compound  symmetry  system  functional  remark  result
aluminum nitride  -  yttrium–vacancy complex (Y(Al)–V(N)), charge +2, spin 1/2, about Cs symmetry, nucleus: Al with 4 N at 1.88 to 1.94 Å, 2.95 Å from the atom with the most spin, mean of 2 alike  HSE  rough, as it's sensitive to the k-mesh; the isotropic part lacks core polarization  principal ²⁷Al hyperfine value (smallest in size) 11.6 MHz; principal ²⁷Al hyperfine value (middle in size) 11.8 MHz; principal ²⁷Al hyperfine value (largest in size) 13.5 MHz
zinc-blende boron nitride  -  substitutional chromium on the boron site, charge +1, spin 1, about Td symmetry, nucleus: Cr with 4 N at 1.77 Å, part of the defect and with the most spin  PBEsol on HSE06 geometries  not checked against measurements  quadrupole coupling eQVzz/h of ⁵³Cr 0.00 MHz
alpha-quartz silica  P3221, #154  aluminum–arsenic complex (Al(Si)–As(Si)), most favourable atomic arrangement for each defect charge  DD-r2SCAN  the supercell may bias an open shell's anisotropy; not checked against measurements  lowest principal value of the elastic dipole (positive if it expands the crystal) (charge +1, Fermi level at the valence band top) -0.9 eV; middle principal value of the elastic dipole (positive if it expands the crystal) (charge +1, Fermi level at the valence band top) -0.1 eV; highest principal value of the elastic dipole (positive if it expands the crystal) (charge +1, Fermi level at the valence band top) 2.7 eV
low-density amorphous structure of InGaZnO4 at 4.75 grams per cubic centimetre  -  O atom (neighbours In at 2.06 Å (which has 4 O), In at 2.16 Å (5 O), Zn at 2.16 Å (4 O), In at 2.34 Å (6 O); 2.42 Å from the defect) at an O vacancy (charge +2; the missing O was bonded to 2 In and 2 Zn; nearest metals Zn at 1.9 Å, Zn at 2.3 Å, In at 2.3 Å, In at 3.0 Å and Zn at 3.3 Å)  r2SCAN with half a core hole  such values missed their lab check; a learned potential made the glass; the structure isn't a minimum in HSE06; includes a lasting rearrangement of the glass  shift of the onset of the O K-edge absorption (relative to the same atom without the defect) -0.43 eV; shift of the centroid of the O K-edge absorption (relative to the same atom without the defect) -0.45 eV
SiH3N(CH3)2 adsorbed on Ni/Si-terminated NiSi(111) precovered with 1.9 dmap per nm²  -  1.54 nm² cell, dmap: 1-dimethylamino-2-propoxide  rev-vdW-DF2  this method missed its lab check on clean surfaces; an adsorbed state may be short-lived; the layer has a lower arrangement that the search missed  adsorption energy (negative if bound) -1.00 eV
indium arsenide  F-43m, #216  shear plane (001), shear direction [100], remaining stresses zero  HSE06 on r2SCAN geometries  on a coarse k-mesh that may miss the band edges  band gap (at r2SCAN's highest stress) 0.00 eV
purple plague  Fm-3m, #225  Ar(i) migration, kick-out of Al by Ar en route, 1 bar Ar, infinite dilution, compound formation suppressed  r2SCAN+rVV10 + harmonic transition-state theory on rescaled r2SCAN geometries and vibrations  not checked against measurements; one saddle of the network is mostly a move of host atoms, with an assumed prefactor  log10 of the permeability in atoms/(m s) (100 °C) -74.9; log10 of the permeability in atoms/(m s) (400 °C) -34.0; log10 of the permeability in atoms/(m s) (800 °C) -15.0
structurally distorted (100)-oriented cubic TaN with a bare surface  -  C atom (bonded to H and 2 C, and to Ta of the surface; C-C 1.37 to 1.48 Å, C-surface Ta 2.82 Å; one of 4 alike) of intact adsorbed benzene, surface coverage 0.65 nm⁻²  PBEsol ΔSCF on r2SCAN+rVV10 geometries  not checked against measurements; the thin slab distorts; the surface is metastable, as it has a lower form; the slab is probably too thin, so it may be 0.4 eV off  core-level C 1s binding-energy shift (relative to C bonded to H and 2 C in gaseous C6H6, after adding the adsorbate-free surface's work function) -2.30 eV